When CaPd$_{4}$O$_{8}$ [R$\bar{3}$m] (cell parameters taken from CaNi$_{4}$O$_{8}$) is calculated with DFT (r2SCAN), the density of states within about 0.4 eV of the Fermi level is 0.839 states/eV per atom.

When hcp Al [P63/mmc] is calculated with AM05, the density of states within about 0.2 eV of the Fermi level is 0.425 states/eV per atom and the mean Fermi velocity is 14.71 10⁵ m/s.

We ran HSE06@PBE on Ga$_{2}$AlP$_{3}$ [Cm] and found that its calculated band gap is 2.20 eV.

We ran optB88-vdW on Sc2InTe [R3m] and found that its volume is 25.8 Å³/atom.

When ordered AuAl$_{0.5}$Ga$_{0.5}$O$_{2}$ [R$\bar{3}$m] is calculated with DFT (r2SCAN), the elastic Debye temperature is 386.1 K.

We ran rSCAN on gamma-zirconium monohydride [P4$_{2}$/mmc] (under biaxial strain of +1.6% in the (001) plane, other dimensions fixed) and found that its calculated band gap is 0.00 eV.

We ran DFT (r2SCAN) on ordered Sc$_{4}$CNSe$_{1.5}$S$_{0.5}$ [C2/m] and found that its energy of formation is -1.73 eV/atom.

We ran DFT-PBEsol on PbCd2SSe2 [Cm] and found that its energy of formation is -0.47 eV/atom.

When Fe$_{5}$Co$_{2}$Pt$_{2}$Ni [P4mm] (-1.2% (100) biaxial strain) is calculated with DFT-PBEsol, the net moment is 1.84 μB/atom.

We ran hybrid DFT (HSE06) on Mg3PN3 [P63/mmc] (at 1.5 GPa) and found that its calculated band gap is 0.00 eV.

We ran DFT (r2SCAN) on Nb$_{2}$Co$_{3}$Ag$_{2}$ [R3m] and found that its density is 9.108 g/cm³, its mean distance to the nearest neighbour is 2.742 Å, its lattice constant a is 2.752 Å, its lattice constant c is 48.24 Å and its mean distance from the Nb site to its 12 nearest neighbours is 2.784 Å.

We ran DFT-PBEsol on Sn$_{8}$Pb [I4/mmm] (remark: doubtful) and found that its density of states within about 0.2 eV of the Fermi level is 0.489 states/eV per atom.

When Pd$_{2}$Sn$_{3}$ [P6$_{3}$/mmc] (-3% (10$\bar{1}$0) biaxial strain) is calculated with hybrid DFT (HSE06), the volume is 20.9 Å³/atom.

We ran r²SCAN+SOC on Ca$_{2}$TaPt$_{4}$Si$_{3}$ [P$\bar{4}$m2] and found that its energy of formation is -0.91 eV/atom.

We ran DFT (LDA) on TiTaGe [P4/nmm] (cell parameters taken from HfTaGe) and found that its density of states within about 0.2 eV of the Fermi level is 0.621 states/eV per atom.

When LuAu$_{4}$ [C2/m] is calculated with DFT-PBEsol, the mean distance from the Lu site to its 12 nearest neighbours is 2.943 Å.

We ran vdW-DF-cx on ordered Mg$_{0.5}$Cd$_{0.25}$Zn$_{0.25}$S [Cm] and found that its volume is 23.0 Å³/atom.

We ran r²SCAN+rVV10 on C$_{6}$H$_{14}$F$_{2}$N$_{2}$O$_{10}$Sn$_{2}$ [P$\bar{1}$] (pressure: 2 GPa) (remark: doubtful) and found that its hole mass (harmonic mean over directions) is 2.068 m_e.

When AgPd$_{2}$Sn$_{4}$ [R$\bar{3}$m] (cell parameters taken from AgCu$_{2}$Sn$_{4}$) is calculated with DFT (LDA) (remark: doubtful), the density of states within about 0.2 eV of the Fermi level is 0.329 states/eV per atom.

When ErNiAs [F-43m] is calculated with DFT-PBEsol, the lowest optical phonon at the zone centre (negative if imaginary) is 164.3 cm⁻¹.

When PbNb$_{2}$S$_{6}$ [P$\bar{3}$1m] is calculated with DFT-PBEsol (remark: without LO-TO splitting), the top optical phonon is 369 cm-1.

When NaAg2AlCl6 [R3, rhombohedral] is calculated with DFT-PBEsol, the mean electron mass is 0.33 m_e.

We ran WC on ordered Hf$_{0.5}$Zr$_{0.5}$PtPd$_{2}$ [P4/mmm] and found that its reflectance at 589 nm is 62.88 %, its refractive index at 589 nm is 5.866, its extinction coefficient at 589 nm is 4.008, its refractive index at 193 nm is 1.175 and its extinction coefficient at 193 nm is 2.159.

When C6H10F6N2Si [P2/c] is calculated with HSE06+D3, the calculated band gap is 5.59 eV.

When WNb$_{2}$Pt [Amm2] is calculated with TPSS, the density of states within about 0.2 eV of the Fermi level is 1.007 states/eV per atom.

When orpiment (arsenic(III) sulfide) (ε_[001] = -2.4%, uniaxial) is calculated with r²SCAN+D3(BJ), the hole mass (harmonic mean over directions) is 1.232 m_e, the energy relative to the unstrained cell is 3.737 meV/atom and the uniaxial stress, positive in tension is -2.067 GPa.

We ran MN15-L on the chromium niobium tungsten nitride Cr2NbWN4 [P3m1, no. 156] ((0001) in-plane biaxial strain of +1.6%, no out-of-plane cell relaxation) and found that its calculated band gap is 0.00 eV.

We ran WC on TlGaF6 [R-3] and found that its calculated smallest direct gap is 2.938 eV.

We ran hybrid DFT (HSE06) on Ni$_{5}$AuIn$_{9}$ [P31m] and found that its energy of formation is -0.24 eV/atom.

When LaCoGe [P4/nmm] (-2.25% (001) biaxial strain) is calculated with rVV10, the density of states within about 0.2 eV of the Fermi level is 0.618 states/eV per atom, the spin polarisation near the Fermi level is 36.05 %, the largest spin moment on one atom is 0.436 μB and the mean in-plane stress, positive in tension is -2.776 GPa.

We ran DFT-PBEsol on MnPt$_{4}$Ni$_{3}$ [I4/mmm] and found that its energy of formation is -0.18 eV/atom.

We ran r²SCAN+D3(BJ) on V$_{2}$Pt$_{3}$S$_{6}$Se$_{4}$ [P3m1] and found that its density is 6.817 g/cm³, its mean distance to the nearest neighbour is 2.434 Å, its lattice constant a is 3.524 Å, its lattice constant c is 27.07 Å and its mean distance from the V site to its 6 nearest neighbours is 2.465 Å.